Q: What does r²SCAN give for a neutral Pt antisite on the Mn site in tetragonal TaMnPt₂ in #123 (32-atom cell)?
A: The density of states N(E) averaged over approximately E_F ± 0.4 eV is 0.426 states/eV per atom, the near-E_F spin polarization is -41.62 %, the total spin magnetic moment of the cell is 12.87 μ_B and the largest atomic spin magnetic moment is 3.195 μ_B.

Task: estimate the HSE result for an Ag atom occupying a Rh lattice site in cubic TaNbMoRh in #216 (1 in 8).
Answer: density of states N(E) averaged over approximately E_F ± 0.4 eV 0.648 states/eV per atom

Q: What does HSE give for monoclinic FeRhS₄(010) in #14 (8.2 Å film)?
A: The calculated electronic band gap is 0.00 eV.

Task: estimate the SevenNet-0+D3(BJ) (machine-learned potential) result for Cs2BaCd2Se4 in C2/m.
Answer: lowest zone-centre optic mode frequency (negative when imaginary) 37.33 1/cm

Task: estimate the PET-MAD-S 1.6 (machine-learned potential) result for hexagonal CaY₂Cu₆ in #191.
Answer: shear modulus (VRH average) 25.36 GPa, E_Hill 68.46 GPa, elastic modulus C11 123.2 GPa, elastic modulus C12 78.81 GPa, elastic modulus C13 53.75 GPa and elastic modulus C33 87.20 GPa

Task: estimate the HSE result for orthorhombic MgGePAs in #24.
Answer: harmonic mean of the directional hole effective masses 0.261 m_e

Task: estimate the GGA-PBEsol result for a (110) film of TaAu2Cu (about 8 Å thick, with Li for the outermost Au).
Answer: work function φ 3.49 eV

Q: What does r²SCAN give for a Co atom occupying an Ir lattice site (4-fold site) in tetragonal Mg₂Ir₅GaB₂ in #127 (1 in 20)?
A: The ΔE_sub is 0.60 eV.